First-principles data

Calculations on H_i in rhombohedral perovskite lanthanum aluminate (q = -1) with r2SCAN meta-GGA yield a q_Bader(Al) for one atom 4.7 Å from the defect center of 2.52 e.
With r2SCAN+rVV10, we obtain for one Al atom on free-standing monolayer 1H-MoSe2 with one Mo vacancy (where it lands) a q_Bader(Al) of 2.26 e, a μ_Al (Hirshfeld) of 0.07 Bohr magnetons, a spin moment of the whole cell (N↑ − N↓) of 3 Bohr magnetons and a shortest Al-Se distance of 2.55 angstrom.